Simulation summary

* dipolar dissociation (DD) channel e⁻ + NbO$_2$(OH) → O⁻ + [NbO(OH)]⁺ + e⁻ (gas phase): ωB97M-V//ωB97X-D3(BJ) (remark: not checked against measurements) E$_{th}$ (thermochemical, 0 K) 12.51 eV